Computed values

| Crystal | Space group | Functional | Volume [Å³ per atom] |
|---|---|---|---|
| FeZn3 | Pm-3m | r²SCAN | 13.0 |
| Mg4Sb2O9 | P-3c1 | HSE06 | 10.7 |
| CaCo2Si2 | I4/mmm | r²SCAN | 14.7 |
| Ba2ZnTeO6 | C2/m | r²SCAN | 14.1 |